Task: estimate the DFT (r2SCAN) result for Sc6Fe2Al (Immm).
Answer: mean screening shift of the Sc 2p3/2 core level -0.06 eV

Task: estimate the DFT (r2SCAN) result for Sc6CoTe2 (P-62m).
Answer: mean screening shift of the Sc 2p3/2 core level -0.16 eV

Task: estimate the DFT (r2SCAN) result for Sc6Ir2O (P21/c).
Answer: mean screening shift of the Sc 2p3/2 core level 0.21 eV